{"compound": "bare Ir(111)", "system": "C atom (bonded to 3 H and N; one of 10 alike) of intact adsorbed Ta(NMe2)5, coverage 0.98 per nm²", "method": "r²SCAN on r²SCAN+rVV10 geometries", "remark": "partly dissociated, with a bond stretched by over 18%; the hole is probably overscreened in this small cell; a charge-transfer final state, so the main line may lie higher", "Bader charge of C with the core hole (hole charge included) [e]": -0.76, "number of electrons gained by the adsorbate on core-hole formation from Bader analysis, which overestimates the charge transfer": 0.77}
{"compound": "Si32P4O74 supercell representing PSG with Si/P = 8", "system": "one H2 molecule, in the ring of 6 Si and 6 O forming one cell's limiting constriction, whose centre lies 2.15 Å from the nearest atom of the undistorted network, shortest contact 2.25 Å for H···O", "method": "r²SCAN+rVV10", "remark": "the glass is a bond-switching model", "hop distance over the barrier [angstrom]": 4.4, "net displacement of the most displaced host atom in the barrier-crossing event [angstrom]": 1.0, "Em of that single hop from its higher-energy site (coarser settings) [eV]": 0.28, "saddle-point energy of that single hop relative to its lower-energy endpoint (lower-precision settings) [eV]": 0.39}
{"compound": "gas-phase electron-impact dissociative ionization e + AlH2(NiPr2) → AlH2⁺ + NiPr2 + 2e", "method": "ωB97M-V//ωB97X-D3(BJ)", "remark": "not checked against measurements", "reaction threshold energy from thermochemistry at 0 K [eV]": 11.02}
{"compound": "NiAl", "space_group": "Pm-3m", "system": "vacancy-mediated migration of titanium, substitutional on the Ni site, paired with V_Ni", "method": "PBEsol on r²SCAN geometries", "remark": "not checked against measurements; an upper bound; activation energies built on it missed their lab check", "activation energy for migration in three dimensions [eV]": 2.71, "E_saddle,max (solute hops) − E_min (solute–vacancy pair) [eV]": 1.42}
{"compound": "GaN", "system": "cobalt interstitial defect (Co_i), charge +2, spin 3/2, about C3v symmetry, nucleus: Co with 3 N at 2.04 Å and 6 Ga at 2.32 to 2.58 Å, part of the defect and with the most spin", "method": "HSE06", "remark": "not checked against measurements", "e²Qq/h (⁵⁹Co) [MHz]": 103, "EFG asymmetry parameter η": 0.00}
{"compound": "the gas-phase reaction Al(iBu)3 → Al(iBu)2 + iBu", "method": "PBE0-D3(BJ)", "Al-L bond length in the reactant (L = leaving ligand, bound through C) [angstrom]": 1.970, "Σ(Wiberg-Mayer bond orders) to the leaving ligand": 0.81, "inverse compliance constant of the breaking bond [N/m]": 215, "q_Bader(LG), reactant (LG = leaving group) [e]": -0.76, "ΔE_elec for dissociation into unrelaxed fragments [kJ mol⁻¹]": 366}
{"compound": "Ru", "space_group": "Fm-3m", "system": "intrinsic stacking fault on (111), under 3% tensile strain along the plane's normal, counting the work against that constant stress", "method": "r2SCAN", "remark": "not checked against measurements", "fault energy per unit area [mJ/m²]": -429}
{"compound": "gaseous SiCl2(NH2)2", "system": "name: diaminodichlorosilane", "method": "CCSD(T)//ωB97X-D3(BJ)", "remark": "not checked against measurements; the ion is at best metastable", "adiabatic electron affinity (AEA) [eV]": -0.19, "negative-ion vertical detachment energy [eV]": 2.11}